{"formula": "Ti4CrN5", "sg": "I4/mmm", "case": "(110) surface, 8.4 Å film", "xc": "HSE06", "remark": "not the ground state", "density of states within about 0.2 eV of the Fermi level [states/eV per atom]": 0.224, "spin polarisation near the Fermi level [%]": -34.27, "largest spin moment on one atom [μB]": 3.174}
{"formula": "Au4Ag3In2", "case": "(001) slab, ca. 8 Å thick, in the ordered crystal's own setting, outermost Ag sites occupied by Cu", "xc": "HSE06", "density of states within about 0.2 eV of the Fermi level [states/eV per atom]": 0.252}
{"formula": "MnCuGa(11-20) slab", "sg": "P-6m2", "case": "8.1 Å thick film", "xc": "HSEsol", "density of states within about 0.2 eV of the Fermi level [states/eV per atom]": 0.312, "spin polarisation near the Fermi level [%]": -29.66, "largest spin moment on one atom [μB]": 4.179}
{"formula": "LaZn2GaAl(100) slab", "sg": "Imm2", "case": "10.5 Å thick film", "xc": "HSE06", "density of states within about 0.2 eV of the Fermi level [states/eV per atom]": 0.456}
{"formula": "SrScSn", "case": "(100) film, about 7 Å thick (on the ordered crystal's own axes), with Zr for the outermost Sc", "xc": "r2SCAN", "density of states within about 0.2 eV of the Fermi level [states/eV per atom]": 1.286}
{"formula": "Zr4NbZn5", "sg": "P4/mmm", "xc": "r2SCAN+SOC", "density of states within about 0.2 eV of the Fermi level [states/eV per atom]": 0.469}
{"formula": "Ba2AuSi", "sg": "R3m", "xc": "HSE06", "density of states within about 0.2 eV of the Fermi level [states/eV per atom]": 0.535, "mean Fermi velocity [10⁵ m/s]": 3.841}
{"formula": "La2Fe2Al2C(010) slab", "sg": "C2/m", "case": "10.5 Å thick film", "xc": "HSE06", "density of states within about 0.2 eV of the Fermi level [states/eV per atom]": 0.373}
{"formula": "Ag2Cu3Al", "sg": "P2/m", "xc": "SCAN+rVV10", "density of states within about 0.2 eV of the Fermi level [states/eV per atom]": 0.265}
{"formula": "Zr3Te", "case": "(110) slab, approximately 10 Å thick, with Se on the outermost Te sites", "xc": "HISS", "density of states within about 0.2 eV of the Fermi level [states/eV per atom]": 0.667}
{"formula": "TiCoNi2Al2", "sg": "Cmmm", "xc": "HISS", "density of states within about 0.2 eV of the Fermi level [states/eV per atom]": 0.325}
{"formula": "Ti2ZnAl(110) slab", "sg": "P4/mmm", "case": "9.9 Å thick film", "xc": "LDA", "density of states within about 0.2 eV of the Fermi level [states/eV per atom]": 1.252}
{"formula": "Ni2AgCuIn8(110) slab", "sg": "P422", "case": "9.3 Å thick film", "xc": "BEEF-vdW", "remark": "doubtful", "density of states within about 0.2 eV of the Fermi level [states/eV per atom]": 0.552}
{"formula": "Pd2Au6Al(110) slab", "sg": "C2/m", "case": "11.6 Å thick film", "xc": "HSE06", "density of states within about 0.2 eV of the Fermi level [states/eV per atom]": 0.278}
{"formula": "HfTaSnSe6", "sg": "Cm", "xc": "optB88-vdW", "density of states within about 0.2 eV of the Fermi level [states/eV per atom]": 0.252}
{"formula": "Fe2Pd3Au", "sg": "P4/mmm", "case": "(110) surface, 5.8 Å film", "xc": "LDA", "remark": "doubtful", "density of states within about 0.2 eV of the Fermi level [states/eV per atom]": 0.848, "spin polarisation near the Fermi level [%]": -56.01}